{"compound": "ordered GdP0.75Sb0.25", "space_group": "Cmmm", "method": "HSE06 hybrid DFT", "density of states within about 0.2 eV of the Fermi energy [states/eV per atom]": 0.060, "spin polarization near E_F [%]": 47.18, "maximum spin magnetic moment on a single atom [Bohr magnetons]": 7.054}
{"compound": "In3AlGa2Sb6", "space_group": "P31m", "method": "HSE06 hybrid DFT", "calculated band gap [eV]": 0.4}
{"compound": "ZnHg2SeTe2", "space_group": "Imm2", "system": "P = 3 GPa", "method": "r2SCAN meta-GGA", "remark": "without LO-TO splitting", "maximum zone-center phonon frequency (no LO-TO splitting) [cm^-1]": 194}
{"compound": "AuSI", "space_group": "P-1", "method": "PET-MAD-S 1.6+D3(BJ) (machine-learned potential)", "highest phonon frequency at q = 0 for the cell used in the calculation [cm^-1]": 399.7}
{"compound": "PdKCsC2", "space_group": "P3m1", "method": "GGA-PBEsol", "wavenumber of the lowest-lying optical phonon at the Brillouin zone centre (negative if imaginary) [cm^-1]": 35.48, "ε_∞ (isotropic average)": 5.428, "zero-frequency electronic refractive index (directional average)": 2.330}
{"compound": "MgLaIrGe2", "space_group": "I-4m2", "method": "r2SCAN-L", "mean atomic volume [Å³/atom]": 20}
{"compound": "Sn2VS5Se", "space_group": "P3m1", "method": "DFT-LDA", "remark": "doubtful: it includes the strain energy of another functional's geometry", "E_form [eV atom⁻¹]": -0.5}
{"compound": "ordered Sr0.75Ca0.25O", "space_group": "Pm-3m", "method": "GGA-PBEsol", "ε_∞ (isotropic average)": 3.876, "zero-frequency electronic refractive index (directional average)": 1.969, "birefringence (n_e − n_o)": 0.000}
{"compound": "Fr3CsBr4Cl4", "space_group": "Amm2", "method": "HSE06 hybrid DFT", "wavenumber of the lowest-lying optical phonon at the Brillouin zone centre (negative if imaginary) [cm^-1]": 18.55}
{"compound": "alpha-GeS", "system": "uniaxially strained by +0.8% along [001]", "method": "TM", "calculated band gap [eV]": 1.2, "experiment": "unstrained GeS (Pnma): band gap = 1.65 eV"}
{"compound": "AgRbF5", "space_group": "C2/m", "method": "HSE06 hybrid DFT", "remark": "doubtful: it relaxed to a cell whose proportions differ from the given one's by over 8%", "calculated band gap [eV]": 0.0}
{"compound": "NbNi5", "space_group": "Cmmm", "method": "optB86b-vdW", "remark": "doubtful: the average over energy may be far from the value at the Fermi level itself, and can even change the other way", "density of states within about 0.2 eV of the Fermi energy [states/eV per atom]": 0.850}